Computed values

Formula, Space group, Case, Method, Surface energy [J m⁻²]
Nb8O, Fmmm, (010) surface, r²SCAN, 2.4